| crystal | symmetry | functional | volume [Å³ per atom] |
|---|---|---|---|
| Mg$_3$Te$_2$Se | Cc | r2SCAN+rVV10 | 30.7 |
| full-Heusler Co$_2$CrAl | - | DFT-r2SCAN | 11.4 |
| Ca3SnF2 | Cmcm | DFT-r2SCAN | 22.9 |
| NbAsO$_5$ | C2/c | r2SCAN+rVV10 | 10.7 |